Computed values

Q: What does HSE give for the (100) surface of Cu8Si (I4/mmm) (7.5 Å thick layer)?
A: The electronic DOS in a window of about ±0.2 eV centered on the Fermi energy is 0.258 states/eV per atom.

Task: estimate the r²SCAN result for substitutional Zr on the Pd site in delafossite CoPdO2 (R-3m) (1 out of 7).
Answer: substitution energy -3.66 eV

Task: estimate the GGA-PBEsol result for a (110) film of IrYb (around 12 angstroms thick, outermost iridium swapped out for silver).
Answer: work function Φ 3.37 eV

Task: estimate the WC result for RhBaF6 (R-3m).
Answer: electronic DOS in a window of about ±0.4 eV centered on the Fermi energy 0.614 states/eV per atom, DOS spin polarization near E_F -62.81 % and largest local spin magnetic moment μ_spin 0.625 Bohr magnetons

Q: What does r²SCAN+D3(BJ) give for SbSe2 (R-3m)?
A: The electronic DOS in a window of about ±0.2 eV centered on the Fermi energy is 0.618 states/eV per atom.

Task: estimate the HSEsol result for In2Au6Pd (C2/m).
Answer: electronic DOS in a window of about ±0.2 eV centered on the Fermi energy 0.241 states/eV per atom

Q: What does r²SCAN+SOC give for the (100) surface of Al2AuBaGe (I4mm) (8.9 Å thick layer)?
A: The work function Φ is 3.47 eV.

Q: What does r²SCAN give for the (10-10) surface of Zn3Pd2PtZr3 (P-62m) (18.5 Å thick layer)?
A: The mean distance to the closest neighbouring atom is 2.662 angstrom, the distance between the top and bottom atomic planes of the slab is 16.79 angstrom and the shortest interatomic distance is 2.590 angstrom.

Q: What does r²SCAN give for AlIn3As2Sb2 (Pm)?
A: The unit-cell edge length a is 7.627 angstrom, the b-axis lattice constant is 4.409 angstrom and the c-axis lattice parameter is 7.659 angstrom.

Task: estimate the r²SCAN+rVV10 result for substitutional Mn on the Ta site (next to 8 Nb) in Nb5Ta4 (P-3m1) (1 out of 16).
Answer: electronic DOS in a window of about ±0.4 eV centered on the Fermi energy 1.250 states/eV per atom

Task: estimate the r²SCAN-L result for AlAg5 (C2/m).
Answer: electronic DOS in a window of about ±0.4 eV centered on the Fermi energy 0.268 states/eV per atom

Task: estimate the LDA result for a (010) film of NiIrCr (slab thickness of about 8 Å, surface indexed in the ordered cell).
Answer: electronic DOS in a window of about ±0.2 eV centered on the Fermi energy 0.982 states/eV per atom